Computed values

According to DFT-HSE06, AgLaCaSeTe₂ (space group Cmcm) (using the SrLaAgSeTe₂ cell parameters) (remark: without LO-TO splitting) has a highest phonon wavenumber at q = 0 (without LO–TO splitting) of 155 cm⁻¹.